First-principles data

- [SiF5(OH)]2- in aqueous media, singlet octahedral complex: B3LYP-D4/C-PCM with no outer waters min. bond length (Si-F) 1.714 Å, greatest distance from Si to a bonded F atom 1.729 Å, Si–OH bond length 1.756 Å